Calculated properties

LAK on r2SCAN geometries gives a Zn atom (bonded to 4 O; 3.88 Å from the defect) at interstitial H (charge +1; as a hydroxyl; nearest metals Ga at 2.5 Å, Zn at 2.6 Å, Zn at 2.9 Å, Zn at 2.9 Å and Zn at 3.0 Å) in amorphous Ga-Zn oxide (Ga:Zn = 1:5) (remark: such values missed their lab check; a learned potential made the glass) a quadrupole coupling C_Q of ⁶⁷Zn of -19.2 MHz.

LAK on r2SCAN geometries predicts that a Zn atom (bonded to 4 O; 3.69 Å from the defect) at an O vacancy holding two H (charge +2; as one H on metal and a hydroxyl; the missing O was bonded to 1 In and 3 Zn; nearest metals Zn at 1.9 Å, Zn at 2.0 Å, In at 2.2 Å, Zn at 2.2 Å and Zn at 2.8 Å) in amorphous In-Zn oxide (In:Zn = 1:2) (remark: such values missed their lab check; a learned potential made the glass) has a quadrupole coupling C_Q of ⁶⁷Zn of 10.6 MHz.

r2SCAN with semicore states gives a Zn atom (bonded to 4 O at 1.96 to 2.02 Å) in non-crystalline In–Ga–Zn oxide with [In]:[Ga]:[Zn] = 1:3:6 (defect-free, quenched sample 5) (remark: such values missed their lab check; a learned potential made the glass) a quadrupole coupling C_Q of ⁶⁷Zn of 6.2 MHz.

HSE06 on r2SCAN geometries predicts that a Zn atom (bonded to 5 O; 2.53 Å from the defect) at interstitial H (charge -1; as a hydroxyl; nearest metals In at 2.2 Å, In at 2.5 Å, Zn at 2.5 Å, In at 2.9 Å and Zn at 3.2 Å) in a-In-Zn-O (cation ratio In:Zn = 2:1) (remark: such values missed their lab check; a learned potential made the glass; it may ionize in a larger cell; metals trap two of the electrons, and in HSE06 such forms are almost never as stable as charge +1) has a quadrupole coupling C_Q of ⁶⁷Zn of -17.5 MHz.